First-principles data

GaCr4 (space group I4/m); HSE (remark: doubtful: it includes the strain energy of another functional's geometry); enthalpy of formation: 0.8 eV/atom
HfTaS2Se2 (space group Cm); HSE (remark: doubtful: it includes the strain energy of another functional's geometry); enthalpy of formation: -1.3 eV/atom
IrSiP (space group Pmn21); GGA-PBEsol; enthalpy of formation: -0.6 eV/atom
In2Ru4WTa (space group P-3m1), 3/3 SL; PET-OMat-S (machine-learned potential); enthalpy of formation: -0.1 eV/atom
AuAg (space group P4/nmm), 2/2 SL; PBEsol+D3; volume: 17 Å³/atom
AuCuCoSn (space group Pmmm); HSE; average DOS within approximately ±0.4 eV of the Fermi level: 0.367 states/eV per atom
CaSrGe2O6 (space group P4/mmm), 1/1 SL; HISS; volume: 10 Å³/atom
L12 PtNi3 (space group Pm-3m); PET-OMat-S (machine-learned potential); enthalpy of formation: -0.1 eV/atom